We ran r²SCAN+U on TiNa3P3O9N (space group P1) and found that its P–O nearest-neighbor distance is 1.50 angstrom, its P–N nearest-neighbor distance is 1.72 angstrom, its Ti–O nearest-neighbor distance is 1.98 angstrom and its Na–O nearest-neighbor distance is 2.31 angstrom.
We ran r²SCAN+rVV10 on C10H12N6O4S2 (space group P-1) and found that its H–N nearest-neighbor distance is 1.01 angstrom, its C–H nearest-neighbor distance is 1.08 angstrom, its C–O nearest-neighbor distance is 1.23 angstrom, its C–N nearest-neighbor distance is 1.30 angstrom, its closest C–C contact distance is 1.39 angstrom and its O–S nearest-neighbor distance is 1.43 angstrom.
We ran r2SCAN on NiCu6Au5 (space group Cmmm) and found that its Cu–Au nearest-neighbor distance is 2.58 angstrom and its Ni–Cu nearest-neighbor distance is 2.59 angstrom.
When C18H15AgN4O4 (space group P-1) is calculated with r²SCAN+rVV10, the C–H nearest-neighbor distance is 1.08 angstrom, the O–H nearest-neighbor distance is 1.21 angstrom, the C–O nearest-neighbor distance is 1.23 angstrom, the C–N nearest-neighbor distance is 1.32 angstrom and the Ag–N nearest-neighbor distance is 2.13 angstrom.
We ran r2SCAN on Al9Ru5Y2 (space group I4/mmm) and found that its Ru–Al nearest-neighbor distance is 2.44 angstrom and its Y–Al nearest-neighbor distance is 2.98 angstrom.
We ran r2SCAN on B2 LuMg (space group Pm-3m) and found that its Lu–Mg nearest-neighbor distance is 3.22 angstrom.
When GaCuF5 (space group Immm) is calculated with r2SCAN, the Cu–F nearest-neighbor distance is 1.83 angstrom and the Ga–F nearest-neighbor distance is 1.85 angstrom.
When PdBaSeO6 (space group P312) is calculated with r2SCAN, the Se–O nearest-neighbor distance is 1.81 angstrom, the Pd–O nearest-neighbor distance is 2.00 angstrom and the Ba–O nearest-neighbor distance is 2.66 angstrom.
We ran r2SCAN on VCaF7 (space group P21/m) and found that its V–F nearest-neighbor distance is 1.73 angstrom and its Ca–F nearest-neighbor distance is 2.31 angstrom.
When EuSbBS4 (space group Pnma) is calculated with r2SCAN, the B–S nearest-neighbor distance is 1.79 angstrom, the Sb–S nearest-neighbor distance is 2.40 angstrom and the Eu–S nearest-neighbor distance is 2.96 angstrom.
When Fe5Si3 (space group Cmmm) is calculated with r2SCAN, the Fe–Si nearest-neighbor distance is 2.35 angstrom and the closest Fe–Fe contact distance is 2.39 angstrom.
We ran r2SCAN on Pd7LaAs2 (space group I4/mmm) and found that its Pd–As nearest-neighbor distance is 2.51 angstrom and its La–Pd nearest-neighbor distance is 2.95 angstrom.
We ran r2SCAN on Na2SiP2 (space group Ibam) and found that its Si–P nearest-neighbor distance is 2.26 angstrom and its Na–P nearest-neighbor distance is 2.89 angstrom.
We ran r2SCAN on In5AgTi6 (space group Cmmm) and found that its Ag–In nearest-neighbor distance is 2.90 angstrom, its Ti–In nearest-neighbor distance is 2.95 angstrom, its closest Ti–Ti contact distance is 2.95 angstrom and its closest In–In contact distance is 2.96 angstrom.
When Fr2EuInI6 (space group Fm-3m) is calculated with r²SCAN+rVV10, the In–I nearest-neighbor distance is 3.09 angstrom, the Eu–I nearest-neighbor distance is 3.12 angstrom and the Fr–I nearest-neighbor distance is 4.39 angstrom.
When IrMo2V5 (space group I4/mmm) is calculated with r2SCAN, the V–Ir nearest-neighbor distance is 2.62 angstrom, the V–Mo nearest-neighbor distance is 2.62 angstrom and the closest V–V contact distance is 2.62 angstrom.